crystal & symmetry & system & method & remark & result \\
\hline
InGaZnO4 & P2/m & Si on Ga's site, Ga and Zn ordered in rows, charge +1, Cs symmetry, local vibrational mode: the 2nd highest of 4 & RPBE at r2SCAN's lattice & its lab check passed, but had no case like this & harmonic vibrational wavenumber 839 cm⁻¹ \\
hydroxylated monoclinic HfO$_{2}$(-111) slab carrying 2.3 bridging and 2.3 terminal OH groups per square nanometer & - & band of the bend of OH bonded to two Hf (the 2nd highest in wavenumber of 5 such; one mode per cell) at the reacting site before the step O-H* + O-HfCl3* → (O)2HfCl2* + HCl (earlier: HfCl4 binds at O-H and loses Cl as HCl), simulation cell of 1.3 nm² & r2SCAN+rVV10 & such values missed their lab check in r2SCAN+rVV10 & ω$_{harm}$ 933 cm⁻¹; harmonic wavenumber after deuteration (H → D) 672 cm⁻¹ \\
amorphous SiO2 with 4.1 OH per nm² & - & band of the rock of CH3 bonded to N (mixed with the antisymmetric N-C stretch of CH3 bonded to N; the 4th highest in wavenumber of 4 such; one mode per cell) at the reacting site before the step O-H* + O-SiMe2(NMe2)* → (O)2SiMe2* + HNMe2 (earlier: SiMe2(NMe2)2 binds at O-H and loses NMe2 as HNMe2), 1.5 nm² cell & rev-vdW-DF2 & such values missed their lab check in r2SCAN+rVV10; one small patch, and a learned potential made the glass & ω$_{harm}$ 1037 cm⁻¹ \\
otherwise H-passivated (110) surface of Si & - & band of the bend of SiH bonded to Ge and two Si (2 modes per cell) at the reacting site after the step Cl* + H* → HCl(g) (at two bonded surface atoms (Ge-Cl and Ge-H)), simulation cell of 1.3 nm² & r2SCAN+rVV10 & the product may have lower forms & harmonic freq. (intensity-weighted avg.) 614 cm⁻¹; harmonic wavenumber after deuteration (H → D) 454 cm⁻¹ \\